DFT results

- C5H13Cl3N2Zn (space group P2_1): LDA electron effective mass 1.11 electron masses
- H4Si (space group I-43m), pressure: 1 GPa: rVV10 electron effective mass 0.80 electron masses
- AgIn2LiSe4 (space group I-4), +2% equibiaxial strain in (100): HSE06 electron effective mass 0.17 electron masses
- Pb4S3Se2Zn (space group I4mm): r²SCAN electron effective mass 0.24 electron masses